Calculated properties

We ran r²SCAN on the (110) surface of FeGe2 [Fm-3m] (ending in FeGe2 over FeGe2) and found that its isotropic part of the surface stress tensor (positive for tension) is 2.0 N/m.
When the (010) surface of In4Rh2Y5 [Pbam, orthorhombic] (a half-occupied layer of Y termination above In) is calculated with r²SCAN, the isotropic part of the surface stress tensor (positive for tension) is 0.8 N/m.
When the (100) surface of zinc-blende ZnSe [F-43m, cubic] (a half-occupied layer of Zn termination above Se) is calculated with r²SCAN, the isotropic part of the surface stress tensor (positive for tension) is -0.2 N/m.
We ran r2SCAN+rVV10 on the (311) surface of BiS2 [C2/m] (ending in S over S and Bi) and found that its isotropic part of the surface stress tensor (positive for tension) is 0.0 N/m.
We ran r²SCAN on the (10-12) surface of PdLaP [P6_3/mmc, hexagonal] (PdP termination above 2 La) and found that its isotropic part of the surface stress tensor (positive for tension) is 0.7 N/m.
We ran r²SCAN on the (20-1) surface of Sn3AuSr3 [C2/m, monoclinic] (Sr termination above Sr2Sn) and found that its isotropic part of the surface stress tensor (positive for tension) is 0.7 N/m.
We ran r²SCAN on the (100) surface of SnRh2 [Pnma, orthorhombic] (Rh termination above Rh and Sn) and found that its isotropic part of the surface stress tensor (positive for tension) is 0.9 N/m.
We ran r²SCAN on the (101) surface of Mo3P [I-42m] (ending in half a plane of P over Mo) and found that its isotropic part of the surface stress tensor (positive for tension) is 2.6 N/m.
When the (11-20) surface of Mg6YLa2 [P6/mmm, hexagonal] (Mg (out of 3 Mg) termination above 2 Mg (out of 3 Mg) and La2Y) is calculated with r²SCAN, the isotropic part of the surface stress tensor (positive for tension) is 0.6 N/m.
We ran r²SCAN on the (10-10) surface of Zr6PtSb2 [P-62m] (ending in Zr over Sb) and found that its isotropic part of the surface stress tensor (positive for tension) is 0.3 N/m.
When the (101) surface of ZnNi3Sc4 [P4/mmm, tetragonal] (a half-occupied layer of NiZn termination above 2 Sc) is calculated with r²SCAN, the isotropic part of the surface stress tensor (positive for tension) is 2.1 N/m.
We ran r²SCAN on the (001) surface of Zr2In2MnS6 [C2/m, monoclinic] (a half-occupied layer of In termination above 3 S) and found that its isotropic part of the surface stress tensor (positive for tension) is 0.1 N/m.